DFT results

With r²SCAN, we obtain for CaPd2GeSi [I4mm] a density of states within about 0.2 eV of the Fermi level of 0.496 states/eV per atom, a Drude plasma energy (mean over directions) of 5.376 eV, a Drude plasma energy (in the basal plane) of 5.223 eV, a Drude plasma energy (along c) of 5.671 eV, a resistivity times mean free path, ρλ (mean over directions) of 11.08 10⁻¹⁶ Ω m² and a resistivity times mean free path, ρλ (in the basal plane) of 10.80 10⁻¹⁶ Ω m².

Calculations on Ti2Ir2NiCuAl2 [P-4m2] with MS-PBEl yield a formation energy of -0.77 eV/atom.

Calculations on HfCoNiSi3 [R3m] (-1% biaxial strain in the (0001) plane) with r²SCAN (remark: without LO-TO splitting) yield a highest zone-center phonon frequency of 358 cm-1.

Calculations on TaNbCu3Al3 [P4mm] with r²SCAN yield a volume of 14.6 Å³/atom.